Simulation summary

With PBE0-D3(BJ), we obtain for the gas-phase reaction CdF → Cd + F a Cd-F distance to the leaving ligand in the reactant of 1.993 Å, a total Wiberg-Mayer bond order to the leaving ligand of 0.38, a relaxed force constant of the bond that breaks of 250 N/m, a Bader charge on the leaving ligand in the reactant of -0.71 e and an electronic dissociation energy to unrelaxed fragments of 248 kJ/mol.